{"compound": "RuIrSr4O8", "space_group": "#65", "method": "DFT-r2SCAN", "remark": "doubtful: the cell and its end members may not have kept one structure", "energy relative to the composition-weighted average of Sr2RuO4 and Sr2IrO4 in their I4/mmm forms [meV atom⁻¹]": -24.49}